Calculated properties

Compound; Symmetry; Case; Functional; Remark; Result
ordered PtGe0.5Si0.5; No. 11; -; PBE; -; atomic volume 16.1 Å³ per atom
Au3PdSn4; No. 164; -; MACE-MPA-0 (machine-learned potential); without LO-TO splitting; maximum zone-center phonon frequency (no LO-TO splitting) 170 cm⁻¹
Al7P3As4; C2; -1% biaxial strain in the (001) plane; PBE; -; "longest As bond length in the first coordination shell 2.468 Å; (001) out-of-plane strain 0.772 %"
Mg2ZnS3; No. 164; -; PBE; without LO-TO splitting; maximum zone-center phonon frequency (no LO-TO splitting) 370 cm⁻¹